Calculated properties

With r2SCAN molecular dynamics, we obtain for one impact of a neutral 50 eV Ar atom on F-terminated Si(100)-(2×1) (one F per dimer atom) (incident along the surface normal, on a trajectory passing 1.28 Å from the F atom 1.5 Å above the top and 1.26 Å from the Si atom at the top, substrate at 0 K, depth measured down from the topmost host atom, negative above it) (remark: one trajectory, not a mean) a kinetic energy of the target slab 27.9 fs into the simulation of 9.30 eV, a kinetic energy of the target slab 33.6 fs into the simulation of 11.64 eV, a kinetic energy of the target slab 34.9 fs into the simulation of 13.44 eV, a kinetic energy of the target slab 70.4 fs into the simulation of 26.37 eV, a kinetic energy of the target slab 159 fs into the simulation of 13.33 eV and a kinetic energy of the target slab 258 fs into the simulation of 14.44 eV.
Calculations on a complex of a Ti atom occupying a Hf lattice site and a Mg atom occupying a Hf lattice site in monoclinic HfO2 (space group P21/c) (charge-state-specific ground-state geometry) with HSE (remark: not checked against measurements) yield a lowest principal elastic dipole moment at charge -2 and E_F = E_v (positive sign: defect expands the lattice) of -10.8 eV, a second-largest principal value of the elastic dipole tensor P_ij at q = -2 with the Fermi level at the valence band edge (positive sign for expansion) of -5.7 eV and a most positive principal value of the elastic dipole tensor for charge state -2, Fermi level pinned at the VBM (positive for an expansive defect) of 0.7 eV.
Calculations on the reaction Mo((CH3)3CN)2(N(CH3)2)2* → Mo(CH3C(CH2)(CH3)N)((CH3)3CN)(N(CH3)2)2* + H* on Si-terminated tetragonal MoSi2(112) precovered with 4.8 CH3 per nm² (periodic surface cell of 1.65 square nanometres) with RPBE//rev-vdW-DF2 (remark: the surface itself rearranges; the layer rearranges into a higher form than its reference, and a lower one may exist) yield an apparent activation energy relative to the gas-phase reactant of 6.94 eV.
Calculations on an O atom (of a hydroxyl; neighbours Ga at 1.86 Å (which has 4 O), Zn at 2.00 Å (4 O); H at 0.975 Å; 0.97 Å from the defect) at interstitial H (charge +1; as a hydroxyl; nearest metals Ga at 2.4 Å, Zn at 2.4 Å, Ga at 2.9 Å, Zn at 3.0 Å and In at 3.3 Å) in amorphous InGaZnO_x (In/Ga/Zn molar ratio 2/1/2) (convolved with a 1 eV broadening function, energies calibrated on the observed peak of ZnO) with r2SCAN with half a core hole (remark: such values missed their lab check; a learned potential made the glass) yield a X-ray absorption onset E_onset at the O K edge (0.25 Mb criterion) of 534.16 eV, an O K-edge XAS centroid (528–548 eV) of 540.36 eV, an oxygen K-edge absorption peak energy (1st of 4 peaks) of 537.3 eV, an energy position of oxygen K-edge XANES peak 2 of 4 of 538.8 eV, an O K-edge absorption peak energy (3rd of 4 peaks) of 542.6 eV and an O K-edge XAS peak position (4th of 4 peaks) of 545.7 eV.
Calculations on the wet-etch step in which aqueous H2F3⁻ breaks the Si-O bond of the SiO2 cluster model Si(OH)F2-OSi(OH)3 (with 3 extra explicit water molecules and 1 M etchant, via an associative route) with ωB97M-V/SMD//B3LYP-D4 (remark: this method missed its lab check) yield an electronic energy of INT3 (adduct) relative to the separated reactants of -124.9 kJ mol⁻¹, a ΔE_el(TS4, H transfer) vs. separated reactants of -112.4 kJ mol⁻¹, a ΔE(INT4, adduct) vs. separated reactants of -115.3 kJ mol⁻¹, an electronic energy of the fifth transition state relative to the separated reactants (Si-O breaks and H transfer) of -95.6 kJ/mol and a ΔE_el(separated reactants → product complex) of -103.4 kJ mol⁻¹.
With binary-encounter-Bethe (BEB) theory on G0W0 levels//ωB97X-D3(BJ), we obtain for gaseous CH3CF3 (name: 1,1,1-trifluoroethane) (remark: not checked against measurements) a total EI cross section (200 eV) of 6.92 Å², a total EI cross section (500 eV) of 4.50 Å² and a total EI cross section (1000 eV) of 2.85 Å².
With HSE06 ΔSCF, we obtain for an O atom (bonded to 1 Ga at 1.74 Å and 1 Zn at 1.81 Å with an angle of 123°; 4.0 Å from the defect's centre; 0.8 Å into the amorphous InGa3Zn2O8 from the interface) at N on O's site with added H (charge +6; 1.6 Å into the amorphous InGa3Zn2O8 from the interface) in a stack of all-amorphous Al2O3-on-InGa3Zn2O8 stack (remark: atoms' shifts narrowly missed their lab check; one small model of the interface; includes a wider rearrangement of the stack; an unsure alignment) an O 1s CLS vs. mean BE inside defect-free a-InGa3Zn2O8 of -0.05 eV.
Calculations on one C atom captured by the N monovacancy in tantalum nitride (Ta4N5) (space group I4/m) (energetically preferred N site, 5 Ta in the coordination shell of C) with r²SCAN (remark: rough, from a coarse k-mesh) yield a relaxation volume of 2.7 Å3.
Calculations on a complex of a Mg atom occupying a Ga lattice site and a Fe atom occupying a Ga lattice site in wurtzite GaN (charge -1, spin 5/2, about Cs symmetry, nucleus: Fe with 4 N at 1.92 to 1.98 Å, part of the defect and with the most spin) with r2SCAN on HSE06 geometries (remark: transition-metal guests' couplings missed their lab check; the orbital term is left out, and may be large) yield an isotropic ⁵⁷Fe hyperfine coupling constant A_iso of -10.8 MHz and an iron-57 axial hyperfine constant (A∥ − A_iso)/2 of -0.15 MHz.
With r²SCAN, we obtain for (110) cleavage of barium tin oxide (BaSnO3) (space group Pm-3m) (cubic perovskite structure, cleavage dividing the atoms of one atomic plane between the two halves, O-terminated on both surfaces) (remark: this cut was chosen for its relaxed work, and a flat one may break fewer bonds) a cleavage stress σ at an opening of 0.15 Å (unrelaxed) of 15.0 GPa, a cleavage stress σ at an opening of 0.3 Å (unrelaxed) of 22.7 GPa, a cleavage stress σ at an opening of 0.45 Å (unrelaxed) of 25.7 GPa, a cleavage stress σ at an opening of 0.53 Å (unrelaxed) of 26.1 GPa, a cleavage stress σ at an opening of 0.6 Å (unrelaxed) of 25.8 GPa and a cleavage stress σ at an opening of 0.8 Å (unrelaxed) of 23.8 GPa.
Calculations on an O atom (bonded to 3 Ga at 1.84 to 1.92 Å) in a-InGaO (In:Ga = 1:2) (defect-free, melt-quenched sample 5) with LAK on r2SCAN geometries (remark: such values missed their lab check; a learned potential made the glass) yield a ¹⁷O QCC (C_Q) of -3.34 MHz.
Calculations on a Be-vacancy complex in diamond (C) (charge +1, spin 1/2, about Cs symmetry, nucleus: C with 3 C at 1.50 to 1.51 Å and 1 Be at 2.03 Å, with the most spin) with HSE (remark: may not be the lowest state of this charge) yield a ¹³C hyperfine A-tensor eigenvalue closest to zero of 45.1 MHz, a ¹³C hyperfine principal value A_2 (intermediate in magnitude) of 46.2 MHz, a largest-magnitude principal value of the ¹³C hyperfine tensor of 136 MHz and a core-polarization contribution to the ¹³C isotropic hyperfine coupling constant of -33.8 MHz.
With r²SCAN, we obtain for an O atom (bonded to 2 In and 2 Zn; 3.30 Å from the defect) at interstitial H (charge -1; as H on metal; nearest metals Zn at 1.7 Å, In at 1.9 Å, Zn at 2.6 Å, In at 3.2 Å and In at 3.3 Å) in amorphous In-Ga-Zn oxide (In:Ga:Zn = 5:1:3) (remark: such values missed their lab check; a learned potential made the glass; usually not the lowest form at this charge; includes a lasting rearrangement of the glass) a ¹⁷O QCC (C_Q) of -1.44 MHz and an electric field gradient asymmetry parameter of 0.47.
With r²SCAN, we obtain for an In atom (bonded to 4 O; to 5 O without the defect; 2.52 Å from the defect) at an O vacancy (charge +2; the missing O was bonded to 1 In and 3 Zn; nearest metals Zn at 1.9 Å, Zn at 2.3 Å, Zn at 2.4 Å, In at 2.5 Å and In at 3.3 Å) in amorphous In-Zn oxide (In:Zn = 2:1) (remark: such values missed their lab check, which had only other elements; a learned potential made the glass) a quadrupole coupling constant C_Q of ¹¹⁵In of 94 MHz and an electric field gradient asymmetry parameter of 0.81.
Calculations on a C atom (bonded to 2 H and O, and to Si of the surface) of intact adsorbed HCHO on clean C54 TiSi2(001) surface (at a coverage of 0.64/nm²) with r2SCAN ΔSCF on r2SCAN+rVV10 geometries (remark: not checked against measurements; the thin slab distorts; the surface is metastable, as it has a lower form) yield a ΔBE(C 1s) vs. C bonded to 2 H and O in HCHO(g) (adsorbate-free surface work function added) of -5.26 eV, an initial-state part of the C 1s shift (relative to C bonded to 2 H and O in gaseous HCHO, after adding the adsorbate-free surface's work function) of -1.09 eV and a final-state (screening) part of the C 1s shift (relative to C bonded to 2 H and O in gaseous HCHO, after adding the adsorbate-free surface's work function) of -4.17 eV.
Calculations on an individual Sb atom on the (111) surface of Au with GGA-PBEsol (remark: not checked against measurements) yield an atomic adsorption energy with respect to the isolated atom (negative means binding) of -3.598 eV.
With HISS, we obtain for a silicon vacancy near the interface between SiO2 and Si0.75Ge0.25(001) strained to the Si lattice (depth in Si0.75Ge0.25 = 5.0 Å relative to interface 1, first-shell neighbours 1×Ge, 3×Si) (remark: one site in one model; shallow levels aren't counted) a thermodynamically stable charge state for E_F at the Si0.75Ge0.25 valence band maximum of 1 e and a stable charge state at the CBM of Si0.75Ge0.25 of -2 e.
With r2SCAN with HSE06 band edges, we obtain for a Sb atom occupying an Al lattice site in gallium aluminum phosphide (GaAl3P4) (space group P-43m) (atomically ordered alloy, growth limit most favourable to defect formation, antimony and aluminum chemical potentials of 0 and -1.49 eV, respectively, measured from the elements) (remark: not checked against measurements) a charge-state +2 formation energy (E_F at the VB maximum) of -0.71 eV, a charge-state +1 formation energy (E_F at the VB maximum) of 0.48 eV, a charge-state 0 formation energy (E_F at the VB maximum) of 2.17 eV, a charge-state -1 formation energy (E_F at the VB maximum) of 4.60 eV, a charge-state -2 formation energy (E_F at the VB maximum) of 7.21 eV and a formation energy for E_F in the middle of the band gap of 1.59 eV.
With RPBE//rev-vdW-DF2, we obtain for the reaction CH3OH* → CH3* + OH* on Ru(0001) precovered with 1.3 cod per nm² (1.59 nm² cell, cod: 1,5-cyclooctadiene) (remark: the clean surface's cell may differ in width) a transition-state destabilisation relative to the clean surface, both energies referenced to the gas (positive = less stable) of -0.07 eV.
Calculations on Mg on Zr's site next to Y on Zr's site in monoclinic ZrO2 (space group P21/c) (charge 0, spin 1/2, about C1 symmetry, nucleus: Zr with 7 O at 2.06 to 2.32 Å, 2.32 Å from the atom with the most spin) with DD-PBE0 on HSE06 geometries (remark: the isotropic part is numerically unsure by about 3 MHz; the isotropic part lacks core polarization) yield an isotropic hyperfine parameter a for zirconium-91 of 3.70 MHz.
Calculations on the reaction H(g) → H(surface) on H-adsorbed Nb(110) (θ = 9.8 H/nm², initially adsorbate-free surface) (in-plane supercell area: 0.92 nm2) with rev-vdW-DF2//r2SCAN+rVV10 (remark: r2SCAN+rVV10 missed its lab check) yield a mean energy change of the reaction on going from zero to this coverage of -3.36 eV.
With r2SCAN+rVV10, we obtain for an unsupported 6-cation-layer ZrO2 (-111) slab cleaved from the monoclinic P21/c phase (unpassivated, 44 Å² surface cell containing 2 Sc_Zr and 1 oxygen vacancy, dopants mid-slab) (remark: not checked against measurements) an energy of solution of Sc from cubic bixbyite Sc2O3, releasing monoclinic ZrO2 of 0.801 eV per Sc and an abs. change in face-to-face E_vac offset (doped vs. undoped) of 0.12 eV.
With r2SCAN+rVV10//rev-vdW-DF2, we obtain for Si2H6(ads) → SiH3SiH2(ads) + H(ads) on WSi2(112) (tetragonal, Si termination, Cl precoverage 8.0 nm⁻²) (periodic surface cell of 1.24 square nanometres) (remark: the same calculation in rev-vdW-DF2 missed its lab check on clean surfaces' barriers; the surface itself rearranges; the layer has a lower arrangement that the search missed; the saddle has no imaginary mode on a rigid slab; may include a further rebuilding of the surface) a forward activation barrier from the adsorbed reactant of 0.49 eV.
Calculations on a complex of one nitrogen vacancy and 2 fluorine atoms near the interface of SiO2 on the polar surfaces of Al0.25Ga0.75N (within Al0.25Ga0.75N at 1.3 Å from interface 1, formed by SiO2 and the metal-polar (0001) surface of Al0.25Ga0.75N) with HSE (remark: one site in one model; its depth differs with its charge) yield a total spin magnetization in charge state -3 of 0.00 μ_B.
With r²SCAN, we obtain for titanium oxide (TiO2) (space group P42/mnm) (rutile-type structure, uniaxial tension along [100], other stresses relaxed) an elastic strain energy per atom under a tensile strain of 1% of 0.5 meV/atom.
Calculations on the cyclic adsorbate cyclo[C(O)CHCH2CHCHCHCHCH] on a Rh(100) slab with rev-vdW-DF2 yield a shortest adsorbate-to-substrate O–Rh bond distance of 2.13 Å, a shortest adsorbate-to-substrate C–Rh bond distance of 2.10 Å, a length of the O–C bond in the adsorbed state of 1.36 Å and a longest C-C bond length in the adsorbate of 1.52 Å.
With r2SCAN+rVV10 with HSE06 band edges, we obtain for a Sn atom occupying a Cd lattice site in sphalerite-type CdTe (remark: a further charge may be stable) a maximum stable charge state of 2 e and a minimum stable charge state of 0.00 e.
Calculations on an O atom (bonded to 4 In; to 3 In without the defect; 2.54 Å from the defect) at interstitial H (charge -1; as H on metal; nearest metals In at 1.8 Å, In at 2.0 Å, Ga at 2.9 Å, In at 3.1 Å and In at 3.3 Å) in a-InGaO (In:Ga = 3:1) with LAK on r2SCAN geometries (remark: such values missed their lab check; a learned potential made the glass; usually not the lowest form at this charge; the sign means little, as η is near 1) yield a ¹⁷O QCC (C_Q) of -1.08 MHz.
With ωB97M-V/SMD//B3LYP-D4, we obtain for Si-Si bond cleavage in SiH(OSiH3)2-SiH3 (a cluster model of the native oxide on silicon) by NH2O⁻ in aqueous solution (with 3 extra explicit water molecules and 1 M etchant, via an associative route) (remark: this method missed its lab check) a G(reactant complex) − G(separated reactants) at 25 °C of 24.8 kJ mol⁻¹, a G(first intermediate, adduct) − G(separated reactants) at 25 °C of -22.5 kJ mol⁻¹, a ΔG‡ of TS2 (Si–Si scission, 25 °C) measured from the separated reactants of 1.5 kJ mol⁻¹, a ΔG of the second intermediate vs. separated reactants (bond broken, new group bound to the center, 25 °C) of -12.6 kJ mol⁻¹, a G_rel of the 3rd TS (H transfer, T = 25 °C, zero at separated reactants) of 10.8 kJ mol⁻¹ and a Gibbs free energy of the product complex relative to the separated reactants at 25 °C of -127.9 kJ mol⁻¹.
Calculations on a Sr atom occupying an In lattice site in zinc indium gallium oxide (ZnInGaO4) (space group R3m) (modeled as ordered, charge state q = -1) with r²SCAN yield an on-site force constant of Sr along the softest direction of 6.0 eV/Å², an on-site IFC of Sr (intermediate axis) of 14.4 eV/Å² and an on-site IFC of Sr (stiffest axis) of 14.4 eV/Å².
Calculations on a complex of a Zn atom occupying a Sn lattice site and a Sb atom occupying a Sn lattice site in rutile SnO2 (space group P42/mnm) (charge +1, spin 1, about C1 symmetry, nucleus: O with 2 Sn at 2.14 to 2.16 Å and 1 Zn at 2.29 Å, with the most spin) with r2SCAN on HSE06 geometries yield a ¹⁷O C_Q of -12.3 MHz and a N↑ − N↓ in the atom's Voronoi cell of 0.834 electrons.
With RPBE on r2SCAN geometries, we obtain for Sn impurity in Zr (space group P63/mmc) (remark: the same calculation in r2SCAN missed its lab check on differences between solutes) an equilibrium activation energy for diffusion by the vacancy mechanism, relative to its most stable site of 2.79 eV.